Computed values

According to ωB97X-D3(BJ), gaseous Ru(PhEt)(dmbd)⁻ (doublet, anion of: (2,3-dimethylbutadiene)(ethylbenzene)ruthenium) (remark: the ion is at best metastable) has a minimum center–ligand bond length r(Ru–C) of 2.090 Å, a max. central atom-ligand distance d(Ru-C) of 2.624 Å and a PhEt-Ru-dmbd angle of 175 degrees. According to ωB97X-D3(BJ), gaseous Ru(CO)4(OH2)⁺ (doublet, cation of: aquatetracarbonylruthenium) has a minimum center–ligand bond length r(Ru–C) of 1.897 Å, a max. central atom-ligand distance d(Ru-C) of 1.988 Å, a central atom–ligand distance d(Ru–O) of 2.216 Å, a smallest C–Ru–C valence angle of 89 °, a widest C–Ru–C angle of 170 ° and a C-Ru-O bond angle (min.) of 88 °. According to ωB97X-D3(BJ), gaseous Ru(allyl)Br (name: (allyl)bromoruthenium) has a minimum center–ligand bond length r(Ru–C) of 2.096 Å, a max. central atom-ligand distance d(Ru-C) of 2.104 Å, a Ru–Br distance of 2.413 Å and a Br-Ru-allyl angle of 170 degrees. According to ωB97X-D3(BJ), gaseous Ru(CO)3(thf)⁺ (doublet, cation of: tricarbonyl(tetrahydrofuran)ruthenium) has a minimum center–ligand bond length r(Ru–C) of 1.898 Å, a max. central atom-ligand distance d(Ru-C) of 1.996 Å, a central atom–ligand distance d(Ru–O) of 2.122 Å, a smallest C–Ru–C valence angle of 89 °, a widest C–Ru–C angle of 178 ° and a C-Ru-O bond angle (min.) of 91 °. According to PBE0-D3(BJ), gaseous Ru(PhEt)(dmbd) (PhEt: ethylbenzene, dmbd: 2,3-dimethylbutadiene) has a r<sub>min</sub>(Ru–C), centre to ligand of 2.128 Å, a maximum centre–ligand Ru–C bond distance of 2.216 Å, a q<sub>IAO</sub> of the central Ru of 0.60 e and a QTAIM charge on the central Ru of 0.64 e. At the PBE0-D3(BJ) level, gaseous Ru(C6H6)(cod) (cod: 1,5-cyclooctadiene) shows a r<sub>min</sub>(Ru–C), centre to ligand of 2.129 Å, a maximum centre–ligand Ru–C bond distance of 2.249 Å, a q<sub>IAO</sub> of the central Ru of 0.60 e and a QTAIM charge on the central Ru of 0.62 e. According to PBE0-D3(BJ), gaseous Ru(CO)4(thf) (thf: tetrahydrofuran) has a r<sub>min</sub>(Ru–C), centre to ligand of 1.849 Å, a maximum centre–ligand Ru–C bond distance of 1.939 Å, a d_Ru-O (central atom-ligand bond) of 2.191 Å, a q<sub>IAO</sub> of the central Ru of 0.54 e and a QTAIM charge on the central Ru of 0.77 e. According to ωB97X-D3(BJ), gaseous Ru(C4H6)(CO)3 (name: (butadiene)tricarbonylruthenium) has a minimum center–ligand bond length r(Ru–C) of 1.926 Å, a max. central atom-ligand distance d(Ru-C) of 2.180 Å, a smallest C–Ru–C valence angle of 93 °, a widest C–Ru–C angle of 99 °, a smallest C-Ru-C4H6 angle of 118 degrees and a largest C-Ru-C4H6 angle of 121 degrees.